- hydroxylated α-Al2O3(0001), with 15.3 bridging OH per nm², reaction O-H* + Mo(NtBu)2(NMe2)2 → O-Mo(NtBu)2(NMe2)* + HNMe2 (first ligand exchange), 1.37 nm² cell: rev-vdW-DF2//r²SCAN+rVV10 (remark: not checked against measurements; other bonds change too) E_rxn (separated products vs. separated reactants) -1.25 eV, reaction energy from separated reactants to adsorbed products, before desorption -0.49 eV
- AlH2Cl* dissociation to AlH2* + Cl* on the CoAl(110) surface exposing both Al and Co: rev-vdW-DF2 (remark: this method puts whole depositions too far uphill) reaction energy E_rxn, non-interacting separate adsorbates 0.50 eV
- AlAs(110) clean surface, reaction Bi (adatom) + As (top layer) → Bi (top layer) + As (adatom) (an adatom's exchange into the top layer), lateral cell area of 1.36 nm²: rev-vdW-DF2//r²SCAN+rVV10 (remark: not checked against measurements) reaction energy 0.89 eV
- OH-terminated amorphous HfO2 (6.7 OH nm⁻²), reaction O-H* + Hf(MeCp)2Me2 → O-Hf(MeCp)Me2* + MeCpH (Hf(MeCp)2Me2 = dimethylbis(methylcyclopentadienyl)hafnium) at a full inhibitor layer of bis(dimethylamino)dimethylsilane (bound by SiMe2(NMe2)2 + H* → SiC4H12N* + C2H7N; 1.7 per nm²), slab cell with a surface area of 1.19 nm²: ωB97M-V//r²SCAN+rVV10 (remark: not checked against measurements; a surface atom is drawn up, over an unknown barrier; one patch of a glass that a learned potential made) ΔE_r for forming the adsorbed products from the non-interacting reactants 1.77 eV, reaction energy including product desorption, relative to the separated reactants 1.40 eV
- clean Si(001)-2x1, one As in the nearest non-bonded like site of the top layer, reaction AsH3(g) → AsH2* + H* (dissociative adsorption) at the two atoms of one dimer (bare Si and bare Si), lateral cell area of 2.36 nm²: RPBE//r²SCAN+rVV10 (remark: not checked against measurements) energy of the product relative to the separated reactants -1.94 eV
- bare W(110), reaction [S]* + MoO2Cl2 → Cl* + [S]MoO2Cl* at a full inhibitor layer of butanethiol (bound by BuSH → C4H9* + S* + ½ H2; 2.7 per nm²), 1.48 nm² cell: rev-vdW-DF2//r²SCAN+rVV10 (remark: not checked against measurements) ΔE_r for forming the adsorbed products from the non-interacting reactants -0.62 eV, reaction energy including product desorption, relative to the separated reactants 3.56 eV
- dried amorphous SiO2, with strained, exposed Si and 1.4 free OH per nm², reaction PH3 → PH2* + H* (opening one of the surface's Si-O bonds), 1.45 nm² cell: rev-vdW-DF2//r²SCAN+rVV10 (remark: not checked against measurements; one patch of a glass that a learned potential made; the slab has a lower form) reaction energy before product desorption, relative to the separated reactants, with the surface annealed -0.61 eV
- IrF* → Ir* + F* on O-precovered Ir(211) (11.0 O/nm²), lateral cell area: 1.09 nm²: optB88-vdW//rev-vdW-DF2 (remark: this method puts whole depositions too far uphill; the layer rearranges into a higher form than its reference, and a lower one may exist; an adsorbed state may be short-lived; the search may have missed a lower arrangement of the layer) reaction energy E_rxn, non-interacting separate adsorbates 0.16 eV